ωB97X-D3(BJ) gives the vapor-phase conversion of NbI$_{5}$ and Al(CH$_{3}$)$_{2}$Cl into NbClI$_{4}$ and Al(CH$_{3}$)$_{2}$I by exchange of ligands a distance between the Nb and I atoms of the reacting bond in the first reactant of 2.60 Å, a first-reactant Mayer bond order for the Nb–I bond that undergoes reaction of 1.27, a q(Nb) (Hirshfeld, reactant 1) of 0.46 e, a second reactant's reacting Al–Cl bond length of 2.11 Å, a MBO(Al–Cl) for the reacting bond in the second reactant of 1.14 and a Hirshfeld atomic charge q(Al) in the second reactant of 0.58 e.

ωB97X-D3(BJ) gives the gas-phase silylation reaction NbI$_{5}$ + SiHCl$_{3}$ → Nb(SiCl$_{3}$)I$_{4}$ + HI a distance between the Nb and I atoms of the reacting bond in the first reactant of 2.60 Å, a first-reactant Mayer bond order for the Nb–I bond that undergoes reaction of 1.27, a q(Nb) (Hirshfeld, reactant 1) of 0.46 e, a second reactant's reacting H–Si bond length of 1.47 Å and a MBO(H–Si) for the reacting bond in the second reactant of 0.94.